Simulation summary

Calculations on a substitutional iridium impurity at the tellurium site in paratellurite (tellurium(IV) oxide) (1 in 8) with rev-vdW-DF2 (remark: doubtful) yield a calculated E$_{gap}$ (HOMO-LUMO) of 0.000 eV.
With r2SCAN, we obtain for neutral interstitial oxygen in NiCo$_2$Ru (space group P4/mmm, tetragonal) (32-atom cell) a max. displacement of host atoms of 0.159 Å.
With PBEsol, we obtain for Ti$_3$CN$_2$ (space group P4/nmm, tetragonal) a bulk modulus B$_0$ of 290 GPa.
With HSE06, we obtain for a neutral cobalt vacancy in TiCoInS$_3$ (space group P2$_1$/m, monoclinic) (36-atom cell) a total magnetization of the cell of 11 μ_B and a maximum site-projected spin moment of 2.176 μ_B.